First-principles data

At the r²SCAN with a full core hole level, an O atom (neighbours Ga at 1.85 Å (which has 4 O), Zn at 1.91 Å (4 O), In at 2.16 Å (5 O); 1.68 Å from the defect) at an O vacancy (charge +2; the missing O was bonded to 1 In, 1 Ga and 2 Zn; nearest metals Zn at 1.9 Å, Ga at 2.0 Å, Zn at 2.4 Å, In at 2.5 Å and Ga at 3.2 Å) in amorphous InGaZnO4 (1 eV broadening, energy scale calibrated to ZnO's measured peak) (remark: such values missed their lab check; a learned potential made the glass) shows an onset of the O K-edge absorption (where the cross-section reaches 0.25 Mb) of 531.90 eV, a centroid of the O K-edge absorption (over 528 to 548 eV) of 538.72 eV, a peak energy of the O K-edge absorption (1st of 2 peaks) of 533.8 eV and a peak energy of the O K-edge absorption (2nd of 2 peaks) of 547.1 eV.